First-principles data

According to DD-PBE0, rhombohedral MgAl2PbO6 (R3, No. 146) has a computed smallest direct gap of 3.292 eV.
According to HSE06+D3, triclinic C10H9N3 (P-1, No. 2) (at 1 GPa) has a computed smallest direct gap of 3.612 eV and a mh* (harmonic average over directions) of 2.637 mₑ.